First-principles data

Within r2SCAN, tetragonal NbPd₃Zn₂ (space group P4/mmm) is found to have a shear modulus of 68.7 GPa, a Young's modulus of 182 GPa, a Poisson ratio of 0.33, a density of 10.3 g/cm³, a hydrostatic bulk modulus of 176 GPa and a universal anisotropy index of 1.1.
rhombohedral Ba₇Ti(BO₃)₆ (space group R3̄) was studied in r2SCAN, where its shear modulus equals 30.4 GPa, its Young's modulus equals 79.4 GPa, its Poisson ratio equals 0.31, its density equals 4.80 g/cm³, its hydrostatic bulk modulus equals 66.3 GPa and its universal anisotropy index equals 0.11.